At the r2SCAN+rVV10 with HSE06 band edges level, Fm-3m LiF(100) on P-3m1 Ho2O2Se(0001) (remark: 4f levels left out) shows a valence offset (film less substrate) of -5.46 eV and a conduction offset (film less substrate) of 3.42 eV.
At the r2SCAN+rVV10 with HSE06 band edges level, the CdO(100) [Fm-3m]/Ca2GeO4(100) [Pnma] heterointerface shows a valence offset (film less substrate) of 1.39 eV and a conduction offset (film less substrate) of -3.19 eV.